Calculated properties

PBE predicts that Ni₃Cu intermetallic [I4/mmm, #139] has a largest atomic moment of 0.59 μB, a magnetisation of 0.42 T, a size of the spin polarisation at Fermi level of 68 % and a lead of parallel spins over the best other order of 31 meV per magnetic atom.
r2SCAN+U predicts that Na2BaMn(PO4)2 [P-3m1] (remark: the magnetic order is undecided) has a largest atomic moment of 4.27 μB, a magnetisation of 0.00 T and a lead of parallel spins over the best other order of -2 meV per magnetic atom.
r2SCAN+rVV10 gives the sodium lithium tungsten chloride NaLiWCl₆ [Pmmm, #47] a largest atomic moment of 1.08 μB, a magnetisation of 0.00 T and a lead of parallel spins over the best other order of -97 meV per magnetic atom.
r2SCAN+U gives NaTiV2O6 [C2/m] a largest atomic moment of 1.39 μB, a magnetisation of 0.31 T and a lead of parallel spins over the best other order of 2 meV per magnetic atom.
r2SCAN gives the manganese hydride MnH₂ [Fm3̄m, #225] a largest atomic moment of 2.64 μB, a magnetisation of 1.88 T, a size of the spin polarisation at Fermi level of 92 % and a lead of parallel spins over the best other order of 108 meV per magnetic atom.
r2SCAN+U+rVV10 gives the cesium vanadium fluoride CsVF₃ [P6₃/mmc, #194] a largest atomic moment of 2.20 μB, a magnetisation of 0.00 T and a lead of parallel spins over the best other order of -137 meV per magnetic atom.
r2SCAN+rVV10 predicts that the cesium tungsten manganese arsenide Cs₂WMn₂As₄ [P4₂/nnm, #134] has a largest atomic moment of 3.97 μB, a magnetisation of 0.00 T, a size of the spin polarisation at Fermi level of 0.0 % and a lead of parallel spins over the best other order of -40.5 meV per magnetic atom.
r2SCAN+rVV10 gives VMoNF5 [Pc] a largest atomic moment of 1.59 μB, a magnetisation of 0.34 T and a lead of parallel spins over the best other order of 12 meV per magnetic atom.
r2SCAN+U+rVV10 gives VOF₂ [Cc, #9] a largest atomic moment of 0.74 μB, a magnetisation of 0.00 T and a lead of parallel spins over the best other order of -3 meV per magnetic atom.
r2SCAN predicts that Mn₃SiC [Cmcm, #63] has a largest atomic moment of 2.42 μB, a magnetisation of 1.58 T, a size of the spin polarisation at Fermi level of 37 % and a lead of parallel spins over the best other order of 57 meV per magnetic atom.
r2SCAN+rVV10 gives the molybdenum technetium oxide Mo₂TcO₈ [C2/m, #12] a largest atomic moment of 1.49 μB, a magnetisation of 0.00 T and a lead of parallel spins over the best other order of -94.2 meV per magnetic atom.
r2SCAN+rVV10 predicts that RbCr₂AsSe₂ [P6̄m2, #187] has a largest atomic moment of 2.98 μB, a magnetisation of 0.00 T and a lead of parallel spins over the best other order of -68 meV per magnetic atom.
r2SCAN gives the iron cobalt ruthenium phosphide FeCoRuP [P4/nmm, #129] (remark: the magnetic order is undecided) a largest atomic moment of 3.13 μB, a magnetisation of 0.00 T, a size of the spin polarisation at Fermi level of 0.0 % and a lead of parallel spins over the best other order of -1 meV per magnetic atom.
r2SCAN+U predicts that the magnesium manganese oxide MgMnO₂ [P4/mmm, #123] has a largest atomic moment of 4.19 μB, a magnetisation of 0.00 T and a lead of parallel spins over the best other order of -77 meV per magnetic atom.
r2SCAN gives the radium barium manganese oxide RaBa₂Mn₂O₈ [R3̄m, #166] a largest atomic moment of 1.44 μB, a magnetisation of 0.00 T and a lead of parallel spins over the best other order of -4 meV per magnetic atom.
r2SCAN gives MnCrSbO₆ [P4₂nm, #102] a largest atomic moment of 2.46 μB, a magnetisation of 0.00 T and a lead of parallel spins over the best other order of -23 meV per magnetic atom.